Simulation summary

mBEEF gives the (110) surface of tetragonal Ti2V2Ir (space group I4/mmm, tetragonal) (8.6 Å thick film) a workfunction of 4.6 eV.
HSE06 gives a Ta-on-Zr substitution in hexagonal Sc2ZrAl6 (space group P6/mmm, hexagonal) (site fraction 1/6) a substitution energy of 1.5 eV.
TM gives the (010) surface of Sc4AsTe4 (space group C2/m) (8.0 Å film) a mean density of states in a window of roughly ±0.2 eV centred on EF of 0.514 states/eV per atom.
HSE06 gives KRhSe2 (space group C2/m) a lattice constant a of 3.816 Å, a lattice parameter c of 7.281 Å, a density of 5.425 g/cc, an average nearest-neighbour interatomic distance of 2.706 Å and an avg. distance from Se to its 3 NNs of 2.517 Å.
HSE06 predicts that a Cu-on-W substitution in hexagonal tungsten trioxide (space group P6/mmm, hexagonal) (Cu doping level: 16.7%) (remark: doubtful: a missing or small moment may come from starting with too little spin, or none) has a computed gap between the highest occupied and lowest unoccupied levels of 0.000 eV.
TM gives a Sb-on-Ge substitution in tetragonal BaAuAl2Ge (space group I4mm, tetragonal) (site fraction 1/5) a mean density of states in a window of roughly ±0.4 eV centred on EF of 0.332 states/eV per atom.
HSE06 predicts that In substituting for Ge in Hf3Ge2 (space group P4/mbm) (1 in 12) has a mean density of states in a window of roughly ±0.4 eV centred on EF of 0.518 states/eV per atom.
LDA predicts that a (111) film of YbPb3 (around 8 angstroms thick, outermost lead swapped out for indium) has a workfunction of 3.9 eV.
HSE06 gives the (110) surface of triclinic BaSr2CrF8 (space group P-1, triclinic) (3.5 Å thick film) an average nearest-neighbour interatomic distance of 2.209 Å, a distance between the top and bottom atomic planes of the slab of 2.733 Å and a minimum distance between any two atoms of 1.970 Å.
MACE-MPA-0 (machine-learned potential) predicts that tetragonal Sc2Ti2Ni7Pd5 (space group I-42m, tetragonal) has an average volume per atom of 14 Å³ per atom.
r2SCAN+D3(BJ) predicts that a sheet of trigonal NiTeS (space group P3m1, trigonal) (4 monolayers) has an average nearest-neighbour interatomic distance of 2.387 Å, a thickness d from the bottommost to the topmost atom of 17.19 Å and an avg. interlayer spacing of 4.901 Å.
LDA predicts that a neutral Ti vacancy defect in tetragonal ZrTi2In5 (space group I4/mmm, tetragonal) (32-site supercell, all Δμ = 0 relative to the elemental phases) (remark: doubtful: it includes the strain energy of another functional's geometry) has a formation enthalpy of 1.2 eV.
r2SCAN gives neutral interstitial O in tetragonal Nb3Pd2 (space group I4/mmm, tetragonal) (25-atom host supercell) a maximum change in position of a host atom of 0.137 Å.
r2SCAN gives the (001) surface of tetragonal YRh4Ge2 (space group P42/mnm, tetragonal) (3.8 Å thick film) an average nearest-neighbour interatomic distance of 2.487 Å, a distance between the top and bottom atomic planes of the slab of 2.481 Å and a minimum distance between any two atoms of 2.424 Å.
GAM predicts that the (110) surface of cubic MgTiIrGa (space group F-43m, cubic) (6.6 Å thick film) has a computed band gap of 0.0 eV.
r2SCAN+rVV10 predicts that the (100) surface of tetragonal Cs2AuMnBr6 (space group I4/mmm, tetragonal) (11.6 Å thick film) has a largest atomic spin magnetic moment of 3.974 μ_B.
rSCAN predicts that the (101) surface of LaTaO4 (space group I41/a) (9.7 Å film) has an electron affinity χ of 0.9 eV.
r2SCAN predicts that VPO4F (space group C2/c) has a largest atomic spin magnetic moment of 0.874 μ_B.
r2SCAN+SOC gives an I-on-Te substitution (4-fold site) in orthorhombic Sc3Te4 (space group Pbam, orthorhombic) (site fraction 1/16) (remark: doubtful: it includes the strain energy of another functional's geometry) a substitution energy of 0.3 eV.
r2SCAN predicts that a neutral Pd-on-Sc antisite in ScPtPdZn (space group I-4m2) (32-atom cell) has an average outward relaxation of the first-neighbor shell around the defect of -0.039 Å and a maximum change in position of a host atom of 0.118 Å.
HSE06 predicts that orthorhombic WPd3 (space group Pmmn, orthorhombic) (remark: doubtful: it includes the strain energy of another functional's geometry) has a ΔEf of -0.1 eV per atom.
BEEF-vdW predicts that a neutral Zn-on-Y antisite in Mg3Y3AgZn2 (space group P31m) (27-atom cell) has a mean density of states in a window of roughly ±0.4 eV centred on EF of 0.797 states/eV per atom.
r2SCAN+D3(BJ) predicts that the (010) surface of HfTi2SiO8 (space group Cmm2) (9.7 Å film) has an electron affinity χ of 5.8 eV.
r2SCAN+rVV10 gives the (11-20) surface of trigonal Ni2CuIn2 (space group P3m1, trigonal) (4.2 Å thick film) a mean density of states in a window of roughly ±0.2 eV centred on EF of 0.656 states/eV per atom.